When trigonal Ru3Zr2Si in No. 164 is calculated with WC (remark: doubtful: it includes the strain energy of another functional's geometry), the energy relative to the composition-weighted average of RuSi and RuZr in their Pm-3m forms is -22.88 meV/atom.

We ran WC on trigonal Ru3ZrSi2 in No. 164 (remark: doubtful: it includes the strain energy of another functional's geometry) and found that its energy relative to the composition-weighted average of RuSi and RuZr in their Pm-3m forms is -39.66 meV/atom.